DFT results

Formula  Space group  Case  experimental value  Functional  Result
(010) orthorhombic intermetallic NbMo surface  Cmmm  13.8 Å thin film  -  AM05  density of states N(E) averaged over approximately EF ± 0.2 eV 0.817 states/eV per atom
rock-salt HfN  Fm-3m  (001) surface, 13.5 Å film  HfN (Fm-3m): work function 3.7 eV  PBEsol  electron work function 2.34 eV